Calculated properties

stannite Cu2HgSnSe4 (I-42m), +4.5% uniaxial strain along [001] by r2SCAN meta-GGA → unit cell dimension a 5.766 angstrom, unit-cell parameter c 12.00 angstrom, calculated density 6.344 g/cm3, average nearest-neighbor distance ⟨dNN⟩ 2.481 angstrom, minimum first-shell distance around Hg 2.692 angstrom, maximum distance from Hg to its first-shell neighbors 2.692 angstrom; vs measured: unstrained Cu2HgSnSe4 (tetragonal, I-42m): a = 5.825 Å, density 6.45 g/cm³
ordered GeS0.5Se0.5 (No. 11), -0.75% uniaxial strain along [010] by rev-vdW-DF2 → unit cell dimension a 4.388 angstrom, length of lattice vector b 3.760 angstrom, unit-cell parameter c 10.75 angstrom, calculated density 4.800 g/cm3, average nearest-neighbor distance ⟨dNN⟩ 2.494 angstrom, minimum first-shell distance around Se 2.578 angstrom
InAlN2 (P3m1) by DFT (PBEsol) → unit cell dimension a 3.307 angstrom, unit-cell parameter c 5.449 angstrom, calculated density 5.463 g/cm3, average nearest-neighbor distance ⟨dNN⟩ 1.953 angstrom, minimum first-shell distance around N 1.866 angstrom, maximum distance from N to its first-shell neighbors 2.177 angstrom
CoRuTaTi (No. 99) by DFT (PBE) → unit cell dimension a 3.080 angstrom, unit-cell parameter c 6.178 angstrom, calculated density 11.02 g/cm3, average nearest-neighbor distance ⟨dNN⟩ 2.645 angstrom, minimum first-shell distance around Ta 2.674 angstrom, maximum distance from Ta to its first-shell neighbors 3.174 angstrom
ScZn2CuSe4 (No. 121), -1% biaxial strain in the (001) plane by DFT (PBE) → unit cell dimension a 5.664 angstrom, unit-cell parameter c 11.94 angstrom, calculated density 4.812 g/cm3, average nearest-neighbor distance ⟨dNN⟩ 2.473 angstrom, minimum first-shell distance around Zn 2.482 angstrom, maximum distance from Zn to its first-shell neighbors 2.482 angstrom
SnPbSr2O6 (No. 12), +3% biaxial strain in the (001) plane by DFT (PBE) → unit cell dimension a 10.50 angstrom, length of lattice vector b 6.070 angstrom, unit-cell parameter c 5.910 angstrom, calculated density 6.568 g/cm3, average nearest-neighbor distance ⟨dNN⟩ 2.201 angstrom, minimum first-shell distance around Sn 2.099 angstrom
SnSbCl (P3m1) by DFT (PBEsol) → unit cell dimension a 4.302 angstrom, unit-cell parameter c 5.531 angstrom, calculated density 5.169 g/cm3, average nearest-neighbor distance ⟨dNN⟩ 2.909 angstrom
Ni8FeLaGe4 (No. 42) by DFT (PBE) → unit cell dimension a 11.27 angstrom, length of lattice vector b 11.34 angstrom, unit-cell parameter c 11.81 angstrom